With r2SCAN meta-GGA, we obtain for an O vacancy with 2 La in place of 2 Hf beside it near the interface of orthorhombic HfO2(100) on amorphous SiO2 (0.7 Å into the orthorhombic HfO2 from interface 1) (remark: one site in one model; includes a wider rearrangement of the stack; the same calculation in HSE06 missed its lab check) a thermodynamic transition level (0/-2) with respect to the valence band maximum of orthorhombic HfO2 of 4.59 eV.
Calculations on H interstitial near the o-HfO2(100)/a-Al2O3 interface (3.6 Å into the amorphous Al2O3 from interface 1, bonded to 1 O at charge +1, bonded to 2 Al at charge -1) with TASK (remark: one site in one model; a metastable level in HSE06; the same calculation in HSE06 missed its lab check) yield a thermodynamic transition level (0/-1) with respect to the valence band maximum of orthorhombic HfO2 of 1.56 eV.